Simulation summary

## CaIn5Sn2 (space group P4/mmm)
r2SCAN results
magnetization M: 0.00 μB per atom

## Yb$_{2}$PbH$_{2}$ (space group I4/mmm, tetragonal)
r2SCAN results
remark: the magnetic order is undecided
max. atomic moment: 0.22 μB
μ$_{0M}$: 0.06 T
modulus of the electron spin polarization P(E$_{F}$): 89 %
magnetic energy difference ΔE = E$_{other}$ − E$_{FM}$ (lowest-energy other order): 1 meV per magnetic atom